Calculated properties

orthorhombic ordered Zr$_{0.25}$Ti$_{0.75}$O$_2$ in No. 21, -2.4% axial strain along [001] at fixed cross-section by DFT-PBE → mean distance to the nearest neighbour 1.935 Å, shortest distance from Ti to its first shell of neighbours 1.908 Å, longest distance from Ti to its first shell of neighbours 2.081 Å
Zn2SeTe in P3m1, -1.5% biaxial strain in the (11-20) plane, other dimensions held by DFT-PBEsol → mean distance to the nearest neighbour 2.460 Å, shortest distance from Zn to its first shell of neighbours 2.413 Å, longest distance from Zn to its first shell of neighbours 2.593 Å
tungsten disulphide, sheet by DFT-PBE → mean distance to the nearest neighbour 2.420 Å, height between the outermost atoms 3.143 Å, lattice constant a 3.187 Å, mean distance from the W site to its 6 nearest neighbours 2.420 Å
Sb2AlP3 in P-6m2, on the lattice of Sb2GaP3 by DFT-PBEsol → mean distance to the nearest neighbour 2.567 Å, mean distance from the Al site to its 5 nearest neighbours 2.573 Å
GeBi2Te4, sheet, +1.5% biaxial strain in its plane by DFT-PBE → mean distance to the nearest neighbour 3.056 Å, height between the outermost atoms 11.19 Å, shortest distance from Te to its first shell of neighbours 2.882 Å, longest distance from Te to its first shell of neighbours 3.366 Å
trigonal ordered Si$_{0.5}$Ge$_{0.5}$ in No. 156, -1.5% axial strain along [1$\bar{1}$00] at fixed cross-section by DFT-PBE → mean distance to the nearest neighbour 2.393 Å, shortest distance from Si to its first shell of neighbours 2.353 Å, longest distance from Si to its first shell of neighbours 2.439 Å
hexagonal BiVC$_2$ in No. 186, +2.4% equibiaxial strain in (0001), other strain components zero by PBE+D3(BJ) → mean distance to the nearest neighbour 2.034 Å, shortest distance from C to its first shell of neighbours 1.913 Å, longest distance from C to its first shell of neighbours 2.004 Å
GaNbSe4 in P2/m, on the lattice of GaNbS4 by PBE+D3(BJ) → mean distance to the nearest neighbour 2.518 Å, mean distance from the Se site to its 3 nearest neighbours 2.548 Å
monoclinic ordered In$_{0.25}$Al$_{0.75}$N in No. 6, at the lattice parameters of GaAl$_3$N$_4$ by DFT-PBE → mean distance to the nearest neighbour 1.875 Å, mean distance from the In site to its 4 nearest neighbours 2.075 Å
germanium(IV) sulfide, sheet, -1.5% in-plane uniaxial strain perpendicular to the shortest lattice vector by DFT-PBEsol → mean distance to the nearest neighbour 2.235 Å, height between the outermost atoms 2.867 Å, shortest distance from S to its first shell of neighbours 2.232 Å, longest distance from S to its first shell of neighbours 2.241 Å, transverse strain in the plane -0.071 %
monoclinic Pt$_3$NiGeSi$_3$ in No. 6, +3% axial strain along [001] at fixed cross-section by DFT-r2SCAN → mean distance to the nearest neighbour 2.419 Å, shortest distance from Ge to its first shell of neighbours 2.450 Å, longest distance from Ge to its first shell of neighbours 2.711 Å
hexagonal VCoGe in No. 194, at the lattice parameters of MnCoGe by DFT-PBEsol → mean distance to the nearest neighbour 2.384 Å, mean distance from the V site to its 14 nearest neighbours 2.620 Å
SbVC2, sheet, +2.4% biaxial strain in its plane by DFT-PBE → mean distance to the nearest neighbour 2.035 Å, height between the outermost atoms 3.342 Å
trigonal TiNb$_2$N$_3$ in No. 164, at the lattice parameters of HfNb$_2$N$_3$ by DFT-r2SCAN → mean distance to the nearest neighbour 2.213 Å, mean distance from the Ti site to its 6 nearest neighbours 2.181 Å
orthorhombic ordered SnS$_{0.4}$Te$_{0.6}$ in No. 69, at the lattice parameters of Pb$_5$S$_2$Te$_3$ by DFT-PBEsol → mean distance to the nearest neighbour 2.960 Å, mean distance from the Sn site to its 6 nearest neighbours 3.126 Å
tetragonal ordered Mg$_{0.2}$Hg$_{0.8}$S in No. 82, +3% axial strain along [110] at fixed cross-section by DFT-r2SCAN → mean distance to the nearest neighbour 2.533 Å, shortest distance from S to its first shell of neighbours 2.471 Å, longest distance from S to its first shell of neighbours 2.602 Å